- the reaction N2O* → NO* + N* on Ir(111) precovered with 1.9 (Cp) per nm², 1.61 nm² cell: harmonic transition-state theory on rev-vdW-DF2 (remark: this method missed its lab check on clean surfaces' barriers; the layer rearranges into a lower form than its reference; the layer has a lower arrangement that the search missed; the barrier may be too high, as the path starts above the reactants' lowest state; counts from the reactant's rearranged layer; the top may be too high, as its layer is in a higher form than the reactant's) log10 of the forward rate constant in s⁻¹ at 200 °C 6.0, log10 of the forward rate constant in s⁻¹ at 300 °C 7.3, log10 of the forward rate constant in s⁻¹ at 400 °C 8.2
- surface reaction Mo(CH₂CHCHCH₂)₃(ads) → Mo(CH₂CHCHCH₂)₂(ads) + CH₂CHCHCH₂(ads) on Mo(110) at an initial CH₂CHCHCH₂ coverage of 1.7 nm⁻², 1.75 nm² cell: harmonic transition-state theory on RPBE//rev-vdW-DF2 (remark: the barrier may be far too high, as the path may not begin at the reactant's lowest pose; a lower path, on which other bonds change too, may exist; only an estimate, as no saddle converged; may be too fast, as any rise to the separated fragments isn't counted) log10 of the forward rate constant in s⁻¹ at 200 °C -3.2, log10 of the forward rate constant in s⁻¹ at 300 °C -0.2, log10 of the forward rate constant in s⁻¹ at 400 °C 1.9
- the reaction Ru(CH2CHCHCH2)(PhEt)* + O* → Ru(PhEt)* + CH2CHCHCH2O* on Ru(10-15) precovered with 5.9 O per nm², 1.69 nm² cell, PhEt: ethylbenzene: harmonic transition-state theory on rev-vdW-DF2 (remark: this method missed its lab check on clean surfaces' barriers; the layer rearranges into a higher form than its reference, and a lower one may exist; the search may have missed a lower arrangement of the layer; only an estimate, as no saddle converged; may be too fast, as any rise to the separated fragments isn't counted) log10 of the forward rate constant in s⁻¹ at 200 °C, per site at unit coverages 7.5, log10 of the forward rate constant in s⁻¹ at 300 °C, per site at unit coverages 8.4, log10 of the forward rate constant in s⁻¹ at 400 °C, per site at unit coverages 9.1
- reaction Zr(CH3NCH2)(N(CH3)2)* → Zr(N(CH3)2)* + CH3NCH2* on Al-terminated D023-ZrAl3(110): harmonic transition-state theory on RPBE//rev-vdW-DF2 log10 of the forward rate constant in s⁻¹ at 200 °C 3.5, log10 of the forward rate constant in s⁻¹ at 300 °C 5.4, log10 of the forward rate constant in s⁻¹ at 400 °C 6.7, log₁₀(k_−1/s⁻¹), reverse step, per site with θ = 1 for each reacting adsorbate, T = 300 °C 10.3
- CH₃CH* → CH₃* + CH* on Co/Si-terminated CoSi₂(110): harmonic transition-state theory on rev-vdW-DF2 (remark: this method missed its lab check on barriers) log10 of the forward rate constant in s⁻¹ at 200 °C -8.0, log10 of the forward rate constant in s⁻¹ at 300 °C -4.3, log10 of the forward rate constant in s⁻¹ at 400 °C -1.7, log₁₀(k_−1/s⁻¹), reverse step, per site with θ = 1 for each reacting adsorbate, T = 300 °C -2.7
- SiH₂Cl₂* → SiHCl₂* + H*, Ni/Si-terminated NiSi(111), 1.9 Me-amd nm⁻² precoverage, 1.54 nm² cell, Me-amd: N,N'-dimethylacetamidinate: harmonic transition-state theory on rev-vdW-DF2 (remark: this method missed its lab check on clean surfaces' barriers; an adsorbed state may be short-lived; the barrier may be too high, as the path starts above the reactants' lowest state; the layer rearranges into a higher form than its reference, and a lower one may exist; the search may have missed a lower arrangement of the layer; the saddle is mainly another motion than the bond's breaking) log10 of the forward rate constant in s⁻¹ at 200 °C 7.5, log10 of the forward rate constant in s⁻¹ at 300 °C 8.2, log10 of the forward rate constant in s⁻¹ at 400 °C 8.8
- EtCp(ads) + O(ads) → cyclo[C(CHCH₃)CHCHCHCH](ads) + OH(ads) on Rh(100): harmonic transition-state theory on r2SCAN+rVV10//rev-vdW-DF2 (remark: the same calculation in rev-vdW-DF2 missed its lab check on barriers; a lower path, on which other bonds change too, may exist) log10 of the forward rate constant in s⁻¹ at 200 °C, per site at unit coverages 3.2, log10 of the forward rate constant in s⁻¹ at 300 °C, per site at unit coverages 4.7, log10 of the forward rate constant in s⁻¹ at 400 °C, per site at unit coverages 5.8, log₁₀(k_−1/s⁻¹), reverse step, per site with θ = 1 for each reacting adsorbate, T = 300 °C 0.7
- reaction CuI* + Al* → AlI* + Cu* on Cu(111): harmonic transition-state theory on RPBE//rev-vdW-DF2 (remark: the saddle is only one stage's, and another may be higher; a lower minimum lies just before the saddle; DFT didn't follow the whole path) log10 of the forward rate constant in s⁻¹ at 200 °C, per site at unit coverages 13.0, log10 of the forward rate constant in s⁻¹ at 300 °C, per site at unit coverages 13.1, log10 of the forward rate constant in s⁻¹ at 400 °C, per site at unit coverages 13.1
- CHC(C)O* → CCO* + CH* on Al/Ru-terminated RuAl(110): harmonic transition-state theory on rev-vdW-DF2 (remark: this method missed its lab check on barriers) log10 of the forward rate constant in s⁻¹ at 200 °C 11.9, log10 of the forward rate constant in s⁻¹ at 300 °C 12.1, log10 of the forward rate constant in s⁻¹ at 400 °C 12.3, log₁₀(k_−1/s⁻¹), reverse step, per site with θ = 1 for each reacting adsorbate, T = 300 °C 3.8
- reaction SiH2I2* → SiHI2* + H* on Si-terminated PtSi(011) (axes b < a < c) precovered with 3.8 CH2CHCH2 per nm², 1.58 nm² cell: harmonic transition-state theory on rev-vdW-DF2 (remark: this method missed its lab check on clean surfaces' barriers; the barrier may be too high, as the path starts above the reactants' lowest state; the layer rearranges into a higher form than its reference, and a lower one may exist) log10 of the forward rate constant in s⁻¹ at 200 °C 2.6, log10 of the forward rate constant in s⁻¹ at 300 °C 4.3, log10 of the forward rate constant in s⁻¹ at 400 °C 5.5, log₁₀(k_−1/s⁻¹), reverse step, per site with θ = 1 for each reacting adsorbate, T = 300 °C -0.2, base-10 logarithm of the reaction probability per incident gas molecule at 300 °C, if not blocked by the layer -8.2
- the reaction Si3H8* → SiH3SiH2SiH2* + H* on Ru/Si-terminated CsCl-type RuSi(110) precovered with 7.2 Cl per nm², 0.97 nm² cell: harmonic transition-state theory on optB88-vdW//rev-vdW-DF2 (remark: the same calculation in rev-vdW-DF2 missed its lab check on clean surfaces' barriers; the surface itself rearranges; the layer rearranges into a higher form than its reference, and a lower one may exist; it may split as it lands; the barrier may be too high, as the path starts above the reactants' lowest state; the saddle has no imaginary mode on a rigid slab; the saddle is mainly another motion than the bond's breaking) log10 of the forward rate constant in s⁻¹ at 200 °C 0.9, log10 of the forward rate constant in s⁻¹ at 300 °C 3.0, log10 of the forward rate constant in s⁻¹ at 400 °C 4.5
- reaction Ni(CH2CHCH2)(Cp)* → Ni(CH2CHCH)(Cp)* + H* on Ni-terminated δ-Ni2Si(100) (axes b < a < c): harmonic transition-state theory on rev-vdW-DF2 (remark: this method missed its lab check on barriers; an adsorbate's ring lies on the surface, and has nearly left its metal) log10 of the forward rate constant in s⁻¹ at 200 °C 9.5, log10 of the forward rate constant in s⁻¹ at 300 °C 10.0, log10 of the forward rate constant in s⁻¹ at 400 °C 10.4, log₁₀(k_−1/s⁻¹), reverse step, per site with θ = 1 for each reacting adsorbate, T = 300 °C 10.5
- the reaction CH3CCH2* → CH2CCH2* + H* on Hf/N-terminated HfN(100): harmonic transition-state theory on optB88-vdW//rev-vdW-DF2 (remark: the same calculation in rev-vdW-DF2 missed its lab check on barriers) log10 of the forward rate constant in s⁻¹ at 200 °C 4.4, log10 of the forward rate constant in s⁻¹ at 300 °C 5.7, log10 of the forward rate constant in s⁻¹ at 400 °C 6.7, log₁₀(k_−1/s⁻¹), reverse step, per site with θ = 1 for each reacting adsorbate, T = 300 °C 3.2
- the reaction Ti(CH3)Cl3* → Ti(CH2)Cl3* + H* on Si/Ti-terminated Ti5Si3(0001): harmonic transition-state theory on r2SCAN+rVV10//rev-vdW-DF2 (remark: the same calculation in rev-vdW-DF2 missed its lab check on barriers; run without spin, with rev-vdW-DF2's change with spin added; the program warned about an electronic state; it probably has a faster way to split) log10 of the forward rate constant in s⁻¹ at 200 °C 9.0, log10 of the forward rate constant in s⁻¹ at 300 °C 9.5, log10 of the forward rate constant in s⁻¹ at 400 °C 9.9, log₁₀(k_−1/s⁻¹), reverse step, per site with θ = 1 for each reacting adsorbate, T = 300 °C -2.5, log10 of the reaction probability per incident gas molecule at 300 °C 0.0
- dissociative step Si₂H₆* → 2 SiH₃* on the Si-terminated NbSi₂(101̄2) slab precovered to 6.5 Br nm⁻², 1.53 nm² cell: harmonic transition-state theory on r2SCAN+rVV10//rev-vdW-DF2 (remark: the same calculation in rev-vdW-DF2 missed its lab check on clean surfaces' barriers; the surface itself rearranges; an adsorbed state may be short-lived; the layer rearranges into a higher form than its reference, and a lower one may exist; only an estimate, as no saddle converged) log10 of the forward rate constant in s⁻¹ at 200 °C -8.1, log10 of the forward rate constant in s⁻¹ at 300 °C -4.9, log10 of the forward rate constant in s⁻¹ at 400 °C -2.6
- the reaction MoH2(cyclo[CCHCHCHCH])(Cp)* → MoH2(Cp)* + cyclo[CCHCHCHCH]* on Mo/N-terminated β-Mo2N(001): harmonic transition-state theory on optB88-vdW//rev-vdW-DF2 (remark: the same calculation in rev-vdW-DF2 missed its lab check on barriers; an adsorbate's ring lies on the surface, and has nearly left its metal) log10 of the forward rate constant in s⁻¹ at 200 °C 11.7, log10 of the forward rate constant in s⁻¹ at 300 °C 12.1, log10 of the forward rate constant in s⁻¹ at 400 °C 12.3
- Ti(CH₃)Cl* → Ti(CH₃)* + Cl* on Al₃Ti(110), Al-terminated, 5.7 Al(CH₃) nm⁻² precoverage, 1.4 nm² cell: harmonic transition-state theory on optB88-vdW//rev-vdW-DF2 (remark: the same calculation in rev-vdW-DF2 missed its lab check on clean surfaces' barriers; the layer has a lower arrangement that the search missed; the barrier may be too high, as the path starts above the reactants' lowest state; the layer rearranges into a higher form than its reference, and a lower one may exist; the search may have missed a lower arrangement of the layer) log10 of the forward rate constant in s⁻¹ at 200 °C 3.8, log10 of the forward rate constant in s⁻¹ at 300 °C 5.4, log10 of the forward rate constant in s⁻¹ at 400 °C 6.5
- the reaction Al(Me-amd)(CH3)* → Al(CH3)* + Me-amd* on Al/Cu-terminated θ-CuAl2(101), Me-amd: N,N'-dimethylacetamidinate: harmonic transition-state theory on optB88-vdW//rev-vdW-DF2 (remark: the same calculation in rev-vdW-DF2 missed its lab check on barriers) log10 of the forward rate constant in s⁻¹ at 200 °C 5.8, log10 of the forward rate constant in s⁻¹ at 300 °C 6.8, log10 of the forward rate constant in s⁻¹ at 400 °C 7.5, log₁₀(k_−1/s⁻¹), reverse step, per site with θ = 1 for each reacting adsorbate, T = 300 °C 10.1
- reaction dmap* → CH3N(CH3)CH2C(CH3)O* + H* on Al/Cu-terminated η2-CuAl(001) (axes b < c < a), dmap: 1-dimethylamino-2-propoxide: harmonic transition-state theory on rev-vdW-DF2 (remark: this method missed its lab check on barriers) log10 of the forward rate constant in s⁻¹ at 200 °C -2.3, log10 of the forward rate constant in s⁻¹ at 300 °C 0.4, log10 of the forward rate constant in s⁻¹ at 400 °C 2.4, log₁₀(k_−1/s⁻¹), reverse step, per site with θ = 1 for each reacting adsorbate, T = 300 °C 1.8
- bond cleavage in ScBr₃* yielding ScBr₂* and Br* on the Al/Sc-terminated (111) facet of Al₃Sc decorated with Sc adatoms at 10.3 nm⁻², 1.16 nm² cell: harmonic transition-state theory on optB88-vdW//rev-vdW-DF2 (remark: the same calculation in rev-vdW-DF2 missed its lab check on clean surfaces' barriers; an adsorbed state may be short-lived; it may split as it lands; may be too fast, as any rise to the separated fragments isn't counted) log10 of the forward rate constant in s⁻¹ at 200 °C 9.6, log10 of the forward rate constant in s⁻¹ at 300 °C 10.1, log10 of the forward rate constant in s⁻¹ at 400 °C 10.5
- the reaction Pt(MeCp)(CH3)* → Pt(CH3)* + (MeCp)* on Pt(111): harmonic transition-state theory on rev-vdW-DF2 (remark: this method missed its lab check on barriers; an adsorbate's ring lies on the surface, and has nearly left its metal) log10 of the forward rate constant in s⁻¹ at 200 °C 8.3, log10 of the forward rate constant in s⁻¹ at 300 °C 9.2, log10 of the forward rate constant in s⁻¹ at 400 °C 9.9
- Cl atom transfer from adsorbed CH₃Cl to the Al-terminated NiAl(100) surface, leaving CH₃*: harmonic transition-state theory on rev-vdW-DF2 (remark: this method missed its lab check on barriers) log10 of the forward rate constant in s⁻¹ at 200 °C 11.5, log10 of the forward rate constant in s⁻¹ at 300 °C 11.9, log10 of the forward rate constant in s⁻¹ at 400 °C 12.1, log₁₀(k_−1/s⁻¹), reverse step, per site with θ = 1 for each reacting adsorbate, T = 300 °C -11.7, log10 of the reaction probability per incident gas molecule at 300 °C -0.1
- MoO₂Cl₂* → MoO₂Cl* + Cl* on Mo₃Si(110), Si-terminated, 7.4 CH₃ nm⁻² precoverage, 1.35 nm² cell: harmonic transition-state theory on optB88-vdW//rev-vdW-DF2 (remark: the same calculation in rev-vdW-DF2 missed its lab check on clean surfaces' barriers; the surface itself rearranges; the layer rearranges into a higher form than its reference, and a lower one may exist; the layer has a lower arrangement that the search missed; the saddle has no imaginary mode on a rigid slab; may be too fast, as any rise to the separated fragments isn't counted) log10 of the forward rate constant in s⁻¹ at 200 °C 4.8, log10 of the forward rate constant in s⁻¹ at 300 °C 6.1, log10 of the forward rate constant in s⁻¹ at 400 °C 7.1
- surface reaction CH₃CH₂CH₂_ads → CH₃CHCH₂_ads + H_ads on tetragonal MoSi₂(110) terminated by both Mo and Si atoms: harmonic transition-state theory on optB88-vdW//rev-vdW-DF2 (remark: the same calculation in rev-vdW-DF2 missed its lab check on barriers) log10 of the forward rate constant in s⁻¹ at 200 °C 4.1, log10 of the forward rate constant in s⁻¹ at 300 °C 5.9, log10 of the forward rate constant in s⁻¹ at 400 °C 7.1, log₁₀(k_−1/s⁻¹), reverse step, per site with θ = 1 for each reacting adsorbate, T = 300 °C 5.1
- the reaction Zn(C2H5)(acac)* → Zn(C2H5)* + acac* on Co(0001), acac: acetylacetonate: harmonic transition-state theory on r2SCAN+rVV10//rev-vdW-DF2 (remark: the same calculation in rev-vdW-DF2 missed its lab check on barriers; a bond is so stretched that an adsorbate may be little more than its pieces; the path may not begin at the reactant's pose; no saddle, as the path falls straight to the products) log10 of the forward rate constant in s⁻¹ at 200 °C 12.0, log10 of the forward rate constant in s⁻¹ at 300 °C 12.0, log10 of the forward rate constant in s⁻¹ at 400 °C 12.0
- H elimination from adsorbed SiHCl₃ to adsorbed SiCl₃ on Si-terminated IrSi(011) (lattice axes b < a < c) carrying 19.1 Ir/nm², 1.57 nm² cell: harmonic transition-state theory on RPBE//rev-vdW-DF2 (remark: the surface itself rearranges; it may split as it lands; may be too fast, as any rise to the separated fragments isn't counted; further bonds break past the saddle; the reactant is unbound in this method, so this means little) log10 of the forward rate constant in s⁻¹ at 200 °C 9.5, log10 of the forward rate constant in s⁻¹ at 300 °C 10.0, log10 of the forward rate constant in s⁻¹ at 400 °C 10.3
- reaction TiCpCl3* → Ti(cyclo[CCHCHCHCH])Cl3* + H* on Al-terminated γ-TiAl(110) precovered with 7.3 Cl per nm², 1.37 nm² cell: harmonic transition-state theory on rev-vdW-DF2 (remark: this method missed its lab check on clean surfaces' barriers; the surface itself rearranges; the layer rearranges into a lower form than its reference; counts from the reactant's rearranged layer; the top may be too high, as its layer is in a higher form than the reactant's; the search may have missed a lower arrangement of the layer; may include a further rebuilding of the surface; the layer is metastable; may be too fast, as any rise to the separated fragments isn't counted) log10 of the forward rate constant in s⁻¹ at 200 °C 0.2, log10 of the forward rate constant in s⁻¹ at 300 °C 2.3, log10 of the forward rate constant in s⁻¹ at 400 °C 3.8
- TaBr₅* → TaBr₄* + Br* on TaSi₂(101̄2), Si-terminated, 6.5 CH₃ nm⁻² precoverage, 1.53 nm² cell: harmonic transition-state theory on RPBE//rev-vdW-DF2 (remark: the surface itself rearranges; the saddle has no imaginary mode on a rigid slab; the layer rearranges into a higher form than its reference, and a lower one may exist; getting through the layer probably has a higher barrier; may be too fast, as any rise to the separated fragments isn't counted; the reactant is unbound in this method, so this means little) log10 of the forward rate constant in s⁻¹ at 200 °C -17.5, log10 of the forward rate constant in s⁻¹ at 300 °C -12.6, log10 of the forward rate constant in s⁻¹ at 400 °C -9.2
- F atom transfer from adsorbed AlClF to the Al-terminated Ni₂Al₃(101̄1) surface, leaving AlCl*: harmonic transition-state theory on RPBE//rev-vdW-DF2 log10 of the forward rate constant in s⁻¹ at 200 °C 9.5, log10 of the forward rate constant in s⁻¹ at 300 °C 10.1, log10 of the forward rate constant in s⁻¹ at 400 °C 10.5, log₁₀(k_−1/s⁻¹), reverse step, per site with θ = 1 for each reacting adsorbate, T = 300 °C 6.0
- elementary step SiHF₂* → SiHF* + F* on the Si-terminated (210) surface of HfSi (cell with b < c < a): harmonic transition-state theory on r2SCAN+rVV10//rev-vdW-DF2 (remark: the same calculation in rev-vdW-DF2 missed its lab check on barriers) log10 of the forward rate constant in s⁻¹ at 200 °C 9.2, log10 of the forward rate constant in s⁻¹ at 300 °C 9.8, log10 of the forward rate constant in s⁻¹ at 400 °C 10.3, log₁₀(k_−1/s⁻¹), reverse step, per site with θ = 1 for each reacting adsorbate, T = 300 °C 7.9
- reaction Sc(Me-amd)3* → Sc(Me-amd)2* + Me-amd* on Sc/Si-terminated ScSi(010) (axes c < a < b), Me-amd: N,N'-dimethylacetamidinate: harmonic transition-state theory on optB88-vdW//rev-vdW-DF2 (remark: the same calculation in rev-vdW-DF2 missed its lab check on barriers; DFT didn't follow the whole path) log10 of the forward rate constant in s⁻¹ at 200 °C 3.7, log10 of the forward rate constant in s⁻¹ at 300 °C 5.1, log10 of the forward rate constant in s⁻¹ at 400 °C 6.1, log₁₀(k_−1/s⁻¹), reverse step, per site with θ = 1 for each reacting adsorbate, T = 300 °C -2.7, log10 of the reaction probability per incident gas molecule at 300 °C 0.0
- reaction Al(EtCp)I* → AlI* + (EtCp)* on Al/Ir-terminated IrAl(110): harmonic transition-state theory on RPBE//rev-vdW-DF2 (remark: an adsorbate's ring lies on the surface, and has nearly left its metal) log10 of the forward rate constant in s⁻¹ at 200 °C 12.1, log10 of the forward rate constant in s⁻¹ at 300 °C 12.3, log10 of the forward rate constant in s⁻¹ at 400 °C 12.5